* cubic NbW7C8 (Fm-3m): PET-OMat-S (machine-learned potential) (remark: doubtful: the cell and its end members may not have kept one structure) energy of mixing from NbC and WC in the Fm-3m structure -1.841 meV/atom